First-principles data

Q: What does r²SCAN+rVV10 give for the reaction H2(g) + Br* → H* + HBr(g) (exchange with a surface group; the two bonds swap partners) at a surface Si atom on Br-covered Si(001)-2×1 (2.36 nm² cell)?
A: The H-Si distance at the transition state (a bond that the reaction forms) is 1.69 Å, the H-Br distance at the transition state (a bond that the reaction forms) is 1.87 Å, the H-H distance at the transition state (a bond that the reaction breaks) is 0.90 Å, the Si-Br distance at the transition state (a bond that the reaction breaks) is 2.85 Å and the lower bound on the transition state's imaginary frequency is 517 cm-1.